First-principles data

crystal, space group, functional, hydrogen adsorption energy calculated with the RPBE functional [eV]
MgCdGe2As4(100) surface, I-4, RPBE, 0.20